According to PBEsol, the band of the Si-O stretch of OH bonded to Si (mixed with the bend of OH bonded to Si; motion of the slab's own bonds; one mode per cell) at the reacting site after the step O-H* + (O)2MoCl3* → (O)3MoCl2* + HCl (earlier: MoCl5 binds at O-H and loses Cl as HCl, then the grafted group loses Cl as HCl to another O-H) on amorphous SiO2 with 4.1 OH per nm² (1.5 nm² cell) (remark: one small patch, and a learned potential made the glass; the product may have lower forms) has an average length of the stretching bonds of 1.619 Å.